Q: What does DFT-r2SCAN give for a neutral Zr vacancy (VZr) in Bi8 Co7 Zr8 (Pm, No. 6)?
A: The total magnetic moment difference (cell with one vacancy minus perfect cell) is 0.00 μ_B.

Task: estimate the DFT-r2SCAN result for a neutral Cd vacancy (VCd) in Cd6 Cs4 S9 (P1̄, No. 2).
Answer: total magnetic moment difference (cell with one vacancy minus perfect cell) 0.00 μ_B

Task: estimate the r2SCAN+rVV10 result for a neutral Cd vacancy (VCd) in Cd4 S2 Se1 Te1 (I4̄2m, No. 121).
Answer: total magnetic moment difference (cell with one vacancy minus perfect cell) 0.00 μ_B

Q: What does DFT-r2SCAN give for a neutral O vacancy (VO) in Ca2 Hf1 O6 Ti1 (R3, No. 146)?
A: The total magnetic moment difference (cell with one vacancy minus perfect cell) is 0.00 μ_B.

Q: What does r2SCAN+U give for a neutral O vacancy (VO) in Al6 Mg6 O20 Sr1 Ti2 (R3̄, No. 148)?
A: The total magnetic moment difference (cell with one vacancy minus perfect cell) is 2 μ_B.

Task: estimate the DFT-r2SCAN result for a neutral Sc vacancy (VSc) in Co8 Ga4 Ge1 Sc18 Si1 (P4/mmm, No. 123).
Answer: total magnetic moment difference (cell with one vacancy minus perfect cell) -2.76 μ_B

Q: What does r2SCAN+U give for a neutral O vacancy (VO) in Al2 Ni1 O4 (Pnma, No. 62)?
A: The total magnetic moment difference (cell with one vacancy minus perfect cell) is 0.00 μ_B.

Q: What does DFT-r2SCAN give for a neutral Mn vacancy (Vac_Mn) in Mn1 O3 V2 (C2/m, No. 12)?
A: The total magnetic moment difference (cell with one vacancy minus perfect cell) is 4.29 μ_B.

Q: What does DFT-r2SCAN give for a neutral Tb vacancy in La3TbAu2As4 (R-3m) (remark: 4f moments left out)?
A: The total magnetic moment difference (cell with one vacancy minus perfect cell) is 0.00 μ_B.

Task: estimate the DFT-r2SCAN result for a neutral Ni vacancy (VNi) in Ge3 Ni11 Si3 (Pmn2₁, No. 31).
Answer: total magnetic moment difference (cell with one vacancy minus perfect cell) 0.00 μ_B

Q: What does r2SCAN+U give for a neutral Ni vacancy (VNi) in As4 Fe1 Ni1 O8 (P4̄b2, No. 117)?
A: The total magnetic moment difference (cell with one vacancy minus perfect cell) is 0.00 μ_B.

Task: estimate the DFT-r2SCAN result for a neutral Ca vacancy (VCa) in Au2 Ca5 Sb1 (I4/mcm, No. 140).
Answer: total magnetic moment difference (cell with one vacancy minus perfect cell) -0.34 μ_B

Q: What does DFT-r2SCAN give for a neutral Sr vacancy (VSr) in rock-salt SrO?
A: The total magnetic moment difference (cell with one vacancy minus perfect cell) is 1.97 μ_B.

Q: What does DFT-r2SCAN give for a neutral Te vacancy in CaCrTeO6 (P-31c)?
A: The total magnetic moment difference (cell with one vacancy minus perfect cell) is 2 μ_B.

Q: What does r2SCAN+rVV10 give for a neutral Ag vacancy in Ba2AgInTe4 (I-42m)?
A: The total magnetic moment difference (cell with one vacancy minus perfect cell) is 0.00 μ_B.

Task: estimate the DFT-r2SCAN result for a neutral Al vacancy (VAl) in Al4 C4 Th1 (P3̄m1, No. 164).
Answer: total magnetic moment difference (cell with one vacancy minus perfect cell) 0.00 μ_B